Calculations on gaseous AlF(OCH3)2 with r²SCAN+rVV10 yield a dimerisation energy (per dimer, negative if bound) of -3.08 eV. Calculations on gaseous InF2(C2H5) with rev-vdW-DF2//r²SCAN+rVV10 (remark: only r2SCAN+rVV10 has a lab check's verdict) yield a dimerisation energy (per dimer, negative if bound) of -1.91 eV. Calculations on gaseous GaF2(C2H5) with ωB97M-V//r²SCAN+rVV10 (remark: only r2SCAN+rVV10 has a lab check's verdict) yield a dimerisation energy (per dimer, negative if bound) of -1.82 eV.